crystal  space group  functional  result
Rh₃Pt₈Cu₂  P-1  DFT (r2SCAN)  nearest-neighbour Pt–Cu distance 2.67 Å; nearest-neighbour Rh–Pt distance 2.67 Å; Pt–Pt nearest-neighbor distance 2.70 Å
LaRhCuAl2  P4/nmm  DFT (r2SCAN)  elastic shear modulus 46.7 GPa; tensile modulus 121 GPa; negative ratio of transverse to axial strain 0.29; theoretical density 6.39 g cm⁻³; bulk modulus (K) 95.6 GPa; universal anisotropy factor A_U 0.23
C₁₀H₁₀F₄N₃NbO  Cc  r²SCAN+rVV10  elastic modulus c44 10.7 GPa; elastic modulus c55 12.7 GPa; elastic modulus c66 5.3 GPa; elastic modulus c15 -0.4 GPa; elastic modulus c25 -1.5 GPa; elastic modulus c35 5.5 GPa
YCo₃H₂  R-3m  DFT (r2SCAN)  volume 10.8 Å³/atom
Y3BiS6  P21/m  DFT (r2SCAN)  V_zz at the Bi nucleus -10.9 ×10²¹ V/m²; bismuth electric field gradient (EFG) asymmetry parameter 0.20; Bi quadrupolar coupling constant C_Q (absolute value) 111 MHz; highest ν_NQR(Bi) 18.4 MHz
CrWO4  P21/c  r²SCAN+U  density of states effective mass for electrons 0.54 m0; effective density of states in the conduction band at 300 K 1e+19 cm⁻³; energy offset of the next same-spin conduction band 1.26 eV; E_CBM(opposite spin) − E_CBM 0.91 eV; effective hole mass 1.6 m0; m_h* (DOS) 4.1 m0
BaVF₄  Cmcm  r²SCAN+U  total magnetic moment per atom 0.00 μB/atom
Li₂CaGeSe₄  I-42m  DFT (r2SCAN)  volume 23.1 Å³/atom